[r²SCAN+D3(BJ)-ATM] Ga2NSb (Pmc21), at p = 2 GPa: calculated E_g = 0.00 eV
[HSE06+D3(BJ)] Hf2Se4Te2Ti (P3m1), +6.75% shear deformation between [11-20] and [0001]: calculated E_g = 0.00 eV
[HISS] barium silicofluoride (Fm-3m), +4.5% (001) biaxial strain: calculated E_g = 9.67 eV
[GW (G₀W₀@HSE06)] Au2GeS3 (Cc): calculated E_g = 1.12 eV
[HSE06] Cd5S4Se (Cm), +3% uniaxial strain along [010]: calculated E_g = 1.87 eV
[PBEsol] Ge6SiSn (I-4), +3% (001) biaxial strain: calculated E_g = 0.00 eV
[PBEsol] Cl4MgZn (I-4): calculated E_g = 4.65 eV
[HSE06] Al5As5GaSb (P3m1), -3% (0001) biaxial strain: calculated E_g = 0.80 eV
[HSE06] Al8P5Sb3 (Pm), +1.5% biaxial strain in the (010) plane: calculated E_g = 0.97 eV
[HSE06] In2GaAlAsSb3 (Cm): calculated E_g = 0.67 eV
[LDA] Pb3Sn3Se2Te4 (C2/m), -3% biaxial strain in the (010) plane: calculated E_g = 0.00 eV
[GAM] B4Co3Ir3Sc2 (Cmmm): calculated E_g = 0.00 eV